Computed values

Crystal & Symmetry & Functional & Result \\
\hline
ScWN3 & P2_1/m, #11 & r²SCAN & Pugh ratio (K/G) 1.80; longitudinal elastic wave velocity (vl) 5.13 km s⁻¹; transverse sound velocity 2.90 km s⁻¹; average speed of sound 3.22 km s⁻¹; Debye temperature 403 K; κph,min 1.1 W/m-K \\
Ba6Bi2SbP & P2_1/c, #14 & r2SCAN+rVV10 & incompressibility 26 GPa \\